1. Sr4SiAs4 (P-43m), no spin: r2SCAN+rVV10 crystal density 4.40 g cm⁻³, E_coh per atom 3.85 eV per atom